Calculated properties

r2SCAN meta-GGA predicts that La₆RhIr₂Au (space group R3) has a mean Bader charge (La) of 1.27 e, a mean Bader charge (Rh) of -1.88 e, a mean Bader charge (Ir) of -2.06 e and a mean Bader charge (Au) of -1.64 e.
r2SCAN meta-GGA gives Sc3Ir2Pt (space group P4/mmm) a colour CIELAB (L*) of 77, a colour CIELAB (a*) of 3, a colour CIELAB (b*) of 23 and a colour CIELAB (C*) of 24.
r2SCAN meta-GGA predicts that NbVRhPt (space group Pmmm) has a resistivity times mean free path along worst axis of 13.2 ×10⁻¹⁶ Ω m².
r²SCAN + spin-orbit coupling predicts that Mn₃NiAl₄ (space group P4/mmm) has an orbital moments (spins along c, Ni) of 0.002 μB and an orbital moments (spins along a, Ni) of 0.000 μB.
r2SCAN meta-GGA predicts that SrYAu (space group P4/nmm) has an interband ε2 (0.5 eV) of 34, an interband ε2 (0.75 eV) of 20, an interband ε2 (1 eV) of 15, an interband ε2 (1.25 eV) of 15, an interband ε2 (1.5 eV) of 17 and an interband ε2 (2 eV) of 14.
r²SCAN+rVV10 predicts that Cs₂MnTe₂ (space group Ibam) has a mean Bader basin volume (Cs) of 42.2 Å³, a mean Bader basin volume (Mn) of 16.0 Å³ and a mean Bader basin volume (Te) of 55.1 Å³.
r2SCAN meta-GGA gives Y₂AuSi (space group P2₁/m) a mean Bader charge (Y) of 1.71 e, a mean Bader charge (Au) of -1.85 e and a mean Bader charge (Si) of -1.57 e.
r2SCAN meta-GGA gives PbSeO₄ (lead(II) selenate) (space group I4₁/a) an energy above hull of 11 meV/atom, a cohesive energy of 3.82 eV/atom, a density of 6.75 g/cm³ and a formation energy with spin-orbit coupling of -0.967 eV/atom. In the lab, PbSeO4 (P21/c) shows a density of 6.37 g/cm³ (293 K) and a formation enthalpy of -609.6 kJ/mol, or -1.053 eV/atom (298.15 K).